| compound | space group | theory | calculated minimum direct band gap with spin-orbit coupling [eV] |
|---|---|---|---|
| SnCdCl4 | P2/m | r2SCAN+rVV10 | 3.33 |